Calculated properties

According to r2SCAN, Zn substituting for Ni in ScNi2Al3 [P63/mmc] (1 in 16) has a density of states N(E) averaged over approximately E_F ± 0.4 eV of 0.390 states/eV per atom.